DFT results

| Compound | Symmetry | Theory | Mass that the first step takes up as Mg [%] |
|---|---|---|---|
| Al1 Er2 Si3 | Pnma, orthorhombic | r2SCAN | 3.3 |
| Zr4BN | Imma | r2SCAN | 9.4 |
| Cd8 Li1 Ni4 | I4/mmm, tetragonal | r2SCAN | 2.5 |